Simulation summary

## gas-phase dissociative electron attachment e⁻ + ZnMePh → ZnPh⁻ + CH3
PBE0-D3(BJ)//ωB97X-D3(BJ) results
remark: not checked against measurements
E_th (thermochemical, 0 K): 1.95 eV

## pristine TiN(100), SiH2I2 adsorbed on a full inhibitor layer of butanethiol (bound by BuSH → C4H9S* + ½ H2; 5.6 per nm²), less one molecule per cell,, 1.78 nm² cell
rev-vdW-DF2//r2SCAN+rVV10 results
remark: not checked against measurements; the reference layer relaxed to a lower form
molecular adsorption energy, E(surface + molecule) − E(surface) − E(molecule): -0.38 eV

## R3m phase of InGaZnO₄ with zirconium impurities occupying 6.25% of the zinc lattice sites (7.7×10²⁰ per cm³), crystal with Ga and Zn in separate layers, periodic array of neutral dopants, at the undoped r2SCAN lattice, no spin-orbit coupling
r2SCAN meta-GGA results
remark: not checked against measurements
VBM shift upon doping, with host-core alignment: -0.082 eV
Bloch character retained by the valence band edge: 80 %
atom-projected weight of Zr at the valence band edge E_V: 0.1 %
CBM energy of the doped crystal relative to the pristine CBM, after alignment at the host cores: -0.032 eV
Bloch spectral weight of the CB edge: 99 %
zirconium character of the conduction band edge: 0.4 %

## Al-doped, O-deficient anatase TiO₂ (2 Al_Ti + 1 V_O in 16 f.u.), one quasi-random cell, stress-free, space group P1, the ideal anatase cell's axes a ≤ b
DFT-LDA results
remark: not checked against measurements
lattice parameter a: 3.711 Å
unit-cell dimension b: 3.733 Å
lattice constant c: 9.476 Å
V/Z: 32.82 Å³
largest deviation of α, β or γ from 90°: 0.1 °